Q: What does RPBE give for a regular Zn-O bond near the interface of amorphous SiO2 on amorphous InGaZnO4 (model 2) (0.1 Å into the amorphous SiO2 from interface 1, total charge 0, reaction: Zn-O + H2 → Zn-H + H-O) (remark: one path at one site in one model; may include a change elsewhere in the stack; not checked against measurements)?
A: The forward barrier is 1.38 eV, the reverse barrier is 1.38 eV and the reaction energy (final less initial state) is 0.00 eV.

Q: What does HISS give for a near-interface Si dangling bond with three O neighbours in SiO2 on the polar 4H-SiC surfaces (4.6 Å into the amorphous SiO2 from interface 1, the Si face, (0001), of 4H-SiC against SiO2, total charge 0, reaction: Si-H + NH3 → Si-NH2 + H2) (remark: one path at one site in one model; an end point may not be fully relaxed; more than one step, with one saddle converged; the path dips below its start; not checked against measurements)?
A: The forward barrier is 2.12 eV.